| Crystal | System | Theory | Remark | TS energy referenced to the separated reactants, neutral site and gas-phase NH₃ [eV] |
|---|---|---|---|---|
| a regular Ga-O bond near the interface of amorphous SiO2 on β-Ga2O3(-201) | 0.0 Å into the β-Ga2O3 from interface 1, total charge 0, reaction: Ga-O + NH3 → Ga-NH2 + H-O | HSE | one path at one site in one model; an end point may not be fully relaxed; more than one step, with one saddle converged; not checked against measurements | 1.13 |